Simulation summary

With rev-vdW-DF2, we obtain for the band of the Hf-O stretch of OH bonded to Hf (the higher in wavenumber of 2 such; one mode per cell) at the reacting site after the step O-HfCl2(OH)* + H2O → O-HfCl(OH)2* + HCl (earlier: HfCl4 binds at O-H and loses Cl as HCl, then H2O replaces the grafted group's Cl with OH, releasing HCl) on alpha-cristobalite SiO₂ (101) surface carrying 4.9 × 10¹⁴ single silanols/cm² (slab model with a cell area of 1.6 nm²) (remark: the product may have lower forms) a mean length of the stretching bonds of 1.905 Å.